DFT results

crystal, symmetry, system, theory, result
monoclinic ZrO2, P21/c, interstitial Ti, hybrid DFT (HSE06), "nearest-neighbour Ti–O distance, charge state +4 1.81 Å; nearest-neighbour Ti–O distance, charge state +3 1.92 Å; nearest-neighbour Ti–O distance, charge state +2 1.92 Å; nearest-neighbour Ti–O distance, charge state +1 2.02 Å; nearest-neighbour Ti–O distance, charge state 0 2.01 Å; nearest-neighbour Ti–O distance, charge state -1 2.03 Å"
cuprite (dicopper oxide), -, Ti(Cu) center, DFT (r2SCAN), "nearest-neighbour Ti–O distance, charge state +2 1.88 Å; distance of the Ti atom from the lattice site, charge +2 1.09 Å"